First-principles data

HSE06 predicts that In$_{6}$P$_{3}$BiSb$_{2}$ [P3m1, #156] has a mean atomic volume of 30.6 Å3/atom. HSE06 predicts that Be3MgCd2Se6 [C2] (remark: doubtful: it includes the strain energy of another functional's geometry) has an enthalpy of mixing ΔH$_{mix}$ from the P-4m2 end members BeMgSe$_{2}$ and BeCdSe$_{2}$ of -0.740 meV/atom.